Simulation summary

tetragonal Re3Pt12Cu (P4/mmm), applied [001]–[100] shear of +4.5% / PET-OMat-S (machine-learned potential) / energy relative to the unstrained cell: 10.32 meV/atom / shear stress: 4.816 GPa
orthorhombic SiSe2, (001) in-plane biaxial strain of -3% / MACE-MPA-0+D3(BJ) (machine-learned potential) / energy relative to the unstrained cell: 5.464 meV/atom / mean in-plane stress, positive in tension: -1.032 GPa
orthorhombic ZrMo3S8 (Imm2), (010) biaxial strain, ε∥ = +2%, ε⊥ = 0 / rev-vdW-DF2 / energy relative to the unstrained cell: 10.39 meV/atom / mean in-plane stress, positive in tension: 4.465 GPa
La3Ni2S6 (I4/mmm), +2.4% biaxial strain in the (001) plane, other dimensions held / PET-OMat-S (machine-learned potential) / energy relative to the unstrained cell: 13.31 meV/atom / mean in-plane stress, positive in tension: 3.890 GPa
trigonal RuRh4Ni5 (P3m1), (0001) in-plane biaxial strain of +1.5% / PET-OMat-S (machine-learned potential) / energy relative to the unstrained cell: 6.855 meV/atom / mean in-plane stress, positive in tension: 5.587 GPa
monoclinic Ag2ZnSnSTe3 (Cm), (001) in-plane biaxial strain of +2% / PET-MAD-S 1.6+D3(BJ) (machine-learned potential) / energy relative to the unstrained cell: 3.231 meV/atom / mean in-plane stress, positive in tension: 0.844 GPa
tetragonal CuInTe2 (I-42d), -2.25% axial strain along [001] at fixed cross-section / r²SCAN / energy relative to the unstrained cell: 3.506 meV/atom / uniaxial stress, positive in tension: -1.563 GPa
trigonal TiSi3NbC5 (P3m1), ε_[0001] = -0.5%, uniaxial / CHGNet 0.3.0 (machine-learned potential) / energy relative to the unstrained cell: 0.198 meV/atom / uniaxial stress, positive in tension: -1.006 GPa
monoclinic CaGe4O9 (C2), (010) biaxial strain, ε∥ = +1%, ε⊥ = 0 / MACE-MPA-0 (machine-learned potential) / energy relative to the unstrained cell: 2.156 meV/atom / mean in-plane stress, positive in tension: 2.690 GPa
trigonal Be3Hg3SeTe5 (P3m1), ε_[0001] = +1%, uniaxial / PET-OMAD-S (machine-learned potential) / energy relative to the unstrained cell: 0.812 meV/atom / uniaxial stress, positive in tension: 0.922 GPa
RuAl2 (Fddd), -1% biaxial strain in the (001) plane / PBEsol / energy relative to the unstrained cell: 3.304 meV/atom / mean in-plane stress, positive in tension: -3.944 GPa
monoclinic CoNi2Cu3Al6 (Pm), (001) biaxial strain, ε∥ = +4.5%, ε⊥ = 0 / PET-OMat-S (machine-learned potential) / energy relative to the unstrained cell: 44.07 meV/atom / mean in-plane stress, positive in tension: 11.25 GPa
orthorhombic Ta3W2Mo3 (Pmmm), (001) biaxial strain, ε∥ = +2%, ε⊥ = 0 / MACE-MPA-0 (machine-learned potential) / energy relative to the unstrained cell: 27.05 meV/atom / mean in-plane stress, positive in tension: 12.28 GPa
NpCo2 (Fd-3m), +2.25% biaxial strain in the (001) plane / MACE-MPA-0 (machine-learned potential) / energy relative to the unstrained cell: 3.186 meV/atom / mean in-plane stress, positive in tension: 1.498 GPa
orthorhombic Hg3ZnS2Se2 (Cmm2), ε_[100] = -1%, uniaxial / PBEsol / energy relative to the unstrained cell: 0.444 meV/atom / uniaxial stress, positive in tension: -0.489 GPa
orthorhombic RaAg2SiS4 (I222), applied [010]–[001] shear of +1.2% / PET-MAD-S 1.6+D3(BJ) (machine-learned potential) (remark: doubtful) / energy relative to the unstrained cell: 0.021 meV/atom / shear stress: 0.108 GPa